First-principles data

[harmonic transition-state theory on rev-vdW-DF2] NH3(ad) → NH2(ad) + H(ad) on EtCp/Ru(0001) (EtCp precoverage 1.9 × 10¹⁴ cm⁻²), simulation cell of 1.59 nm² in the surface plane (remark: this method missed its lab check on clean surfaces' barriers): log10 of the forward rate constant in s⁻¹ at 200 °C = 3.5, log10 of the forward rate constant in s⁻¹ at 300 °C = 5.1, log10 of the forward rate constant in s⁻¹ at 400 °C = 6.3, log10 of the reverse reaction rate per site in s⁻¹ at unit coverages and 300 °C = 1.7, log10(reaction probability per collision from the gas) at 300 °C, site blocking by the layer ignored = -4.3